Simulation summary

## stack of MoSe2, MoSe2 and WSe2 (bottom to top) in AbA BcB AbA stacking, stacking sequence read from the bottom up, capital letters denote anions, lattice-matched by strain
rev-vdW-DF2 with spin-orbit coupling results
remark: not checked against measurements
contribution of layer 2 from the bottom to the conduction band minimum: 44 %
contribution of layer 3 from the bottom to the conduction band minimum: 15 %

## MoS₂/WS₂/WS₂ trilayer with AbA CaC AbA stacking (bottom to top), stacking sequence read from the bottom up, capital letters denote anions, lattice-matched by strain
r²SCAN+rVV10 results
remark: not checked against measurements
contribution of layer 2 from the bottom to the conduction band minimum: 0.00 %
contribution of layer 3 from the bottom to the conduction band minimum: 0.00 %